DFT results

Q: What does one-shot HSE06 on r2SCAN+rVV10 orbitals and geometries give for an isolated ZnO(0001) slab of 7 cation planes built from the P6_3mc wurtzite phase (2×2 cell, with 2 × (OH⁻ added on the positive face and H⁺ added on the negative face), doped with 2 N for O and 1 O vacancy per 36 Å² cell, dopants in the middle layers) (remark: not checked against measurements; unsure, as the film's gap is nearly or fully closed in r2SCAN+rVV10)?
A: The N solution energy E_sol (NH₃ as source, H₂O as by-product) is 3.074 eV per N.

Task: estimate the LDA on r2SCAN+rVV10 geometries result for a freestanding (100)-oriented ZrO₂ thin film 6 cation layers thick, cut from the ferroelectric orthorhombic Pca2_1 phase (polar axis c, 1×2 cell, bare, doped with 1 N for O and 1 F for O per 51 Å² cell, dopants in the second cation layer) (remark: not checked against measurements; the doped film is only metastable).
Answer: ΔE_sol for host + HF + NH₃ → N-doped host + H₂O 1.673 eV per N and change in vacuum-level offset upon doping (face nearer the dopants minus far face) -0.30 eV

Q: What does PBEsol on r2SCAN+rVV10 geometries give for an m-Hf₀.₅Zr₀.₅O₂ (111) slab in vacuum (P21/c, 6 cation layers) (Hf and Zr in alternate planes, bare, doped with 2 N for O and 1 O vacancy per 49 Å² cell, dopants in the outermost cation layer) (remark: not checked against measurements)?
A: The N solution energy E_sol (NH₃ as source, H₂O as by-product) is 2.416 eV per N and the change in vacuum-level offset upon doping (face nearer the dopants minus far face) is -0.72 eV.